Computed values

According to ωB97M-V/SMD//B3LYP-D4, the first transition state in the aqueous oxidation of the Si-P bond of Si(OH)3-PH2 (a cluster model of phosphorus-doped silicon) by HO2⁻ (3 further explicit waters, etchant at 1 mol/L, multistep oxidation; at this point: Si-O forms) has a Si-P Wiberg bond order (bond to the leaving group) of 0.86, an intrinsic atomic orbital charge on the central Si of 1.62 e, an intrinsic atomic orbital charge on the leaving P of -0.23 e and a Si-O Wiberg bond order (forming bond) of 0.23.